DFT results

crystal, space group, method, remark, E_f [eV per atom]
ZrNb2AlC2, P63/mmc, PBEsol, -, -0.72
ScSb3Ga4O12, P2, PBEsol, -, -1.85
ordered In0.4Al0.6As, R-3m, LDA, doubtful: it includes the strain energy of another functional's geometry, -0.17
NbRu3, Pmm2, HSE06, doubtful: it includes the strain energy of another functional's geometry, -0.11
TiTa2VC2, Pm, HSE06, doubtful: it includes the strain energy of another functional's geometry, -0.72
RbMg4PAs2, P4/mmm, PET-MAD-S 1.6+D3(BJ) (machine-learned potential), -, -0.83
Ba2AuN, R-3m, r2SCAN, -, -0.68
thorium nitride iodide (ThNI), P4/nmm, r2SCAN+rVV10, -, -2.20
magnesium hexafluorostannate (MgSnF6), Fm-3m, LDA, -, -3.11
ordered YSn0.25Ge0.75, Cm, HSE06, -, -0.94
Cr2NiAu3Pd2, Fmmm, SevenNet-0 (machine-learned potential), -, 0.03
Y2Pd2CdHgGe4, C222, AM05, -, -0.55
Ti3Cu2NiGaAl2, Amm2, SevenNet-0 (machine-learned potential), doubtful: it relaxed to a cell whose proportions differ from the given one's by over 8%, -0.45
CuHfP2, P4/nmm, MACE-MPA-0 (machine-learned potential), -, -0.74
CsRbNa2ZrTiO6, Amm2, r2SCAN+D3(BJ), doubtful: it includes the strain energy of another functional's geometry, -2.71
CuZn2AlSe4, I-42m, LDA, doubtful: it includes the strain energy of another functional's geometry, -0.63